Task: estimate the r²SCAN result for a neutral strontium-site vacancy (V_Sr) in tetragonal SrAl3Si (I4mm, #107) (45-atom cell).
Answer: average nearest-neighbor outward relaxation at the defect site -0.045 Å and maximum atomic displacement in the host lattice 0.084 Å

Q: What does r²SCAN give for a neutral Mo vacancy in HfTiMoCu (P4mm) (32-atom cell) (remark: doubtful: a label or description may not fit the structure that was computed)?
A: The average nearest-neighbor outward relaxation at the defect site is -0.020 Å.

Q: What does r²SCAN give for a neutral gallium antisite on the rhodium site (Ga_Rh) in triclinic Rh2Ga5 (P-1, #2) (28-atom cell)?
A: The average nearest-neighbor outward relaxation at the defect site is 0.105 Å and the maximum atomic displacement in the host lattice is 0.440 Å.

Q: What does r²SCAN give for a neutral Al-on-Sb antisite (site 4 of 6) in In6AlPSb6 (P1) (28-atom cell)?
A: The average nearest-neighbor outward relaxation at the defect site is -0.126 Å and the maximum atomic displacement in the host lattice is 0.188 Å.